- 4H-SiC (space group #186), Ca atom occupying a Si lattice site, 4H, Si(k) site, charge state +1, 3 unpaired electrons: r2SCAN meta-GGA displacement of Ca from the lattice site 0.08 Å